We ran RS-DDH+SOC on RbKZrCl$_{6}$ (I$\bar{4}$, No. 82) and found that its theoretical minimum direct band gap is 6.544 eV. When La2CuO4 (Cmce) (-1.5% biaxial strain in the (001) plane) is calculated with SevenNet-l3i5 (machine-learned potential), the energy relative to the unstrained structure is 3.483 meV atom⁻¹ and the half-trace of the in-plane stress tensor (compression negative) is -2.680 GPa.